Within MACE-MPA-0 (machine-learned potential), Co6UGe6 (No. 191) is found to have a volume per atom of 13.6 Å3/atom.

Within r2SCAN meta-GGA, Ga3Ta5 (No. 140) (ε_biax = +0.8% in the (110) plane) is found to have a volume per atom of 16.8 Å3/atom.